Simulation summary

Within r2SCAN, Ag2SiO3 (P21/c) is found to have a volumetric mass density of 6.01 g/cm3, a ΔE vs. competing phases of 34 meV atom⁻¹ and a cohesive energy of 4.71 eV atom⁻¹. In experiments on Ag2SiO3 (orthorhombic, P212121), the density is 6070 kg/m³.
HgFe2O4 (Fd-3m, No. 227) (temperature: 300, grain: 50) was studied in Boltzmann equation in r²SCAN+U, where its average phonon linewidth-to-frequency ratio at 300 K from the Boltzmann transport equation with r2SCAN+U equals 3.47 % and its proportion of κ_lat due to intermode phonon tunnelling at 300 K (Boltzmann transport, r²SCAN+U) equals 14.12 %.
Ti2Ni2Cd (P4/mbm, No. 127) was studied in r2SCAN, where its rms group velocity of electrons at the Fermi energy equals 3.74 10⁵ m/s, its plasma frequency for light polarized along a equals 2.91 eV, its b-axis plasma frequency equals 2.91 eV and its unscreened plasma frequency along c equals 5.16 eV.
Within HSE06, SrZn2TiTaN5 (Cc) is found to have a computed bandgap energy of 3.70 eV.
Co4PtGa5 (R-3m, No. 166) was studied in r2SCAN, where its rigidity modulus equals 72 GPa and its modulus of elasticity in tension equals 191 GPa.
Within strained cells' levels (r²SCAN, without spin-orbit coupling), AgCuWTe4 (I222, No. 23) (temperature: 600, bands: hse06, carriers: holes, doping: 19) is found to have a hole deformation potential of 1.9 eV.
ZrNiBi (F-43m, No. 216) was studied in r2SCAN, where its atomic volume equals 20.2 Å³/atom.
LiAlTiO4 (P4322) was studied in r²SCANh, where its net magnetic moment μ equals 0.00 Bohr magnetons per atom.
AlS (Imm2, No. 44) was studied in r2SCAN, where its rigidity modulus equals 23 GPa and its modulus of elasticity in tension equals 56 GPa.
Within r2SCAN, Sc2In3Al3S12 (P312, No. 149) is found to have an atomic volume of 31.2 Å³/atom.
Within PBEsol, Sc6Zr2C6NH (Fm-3m, No. 225) is found to have a net magnetic moment μ of 0.00 Bohr magnetons per atom.
The (010) surface of OsIrGeP3 (Pm) was studied in r2SCAN, where its E_vac − EF equals 4.94 eV.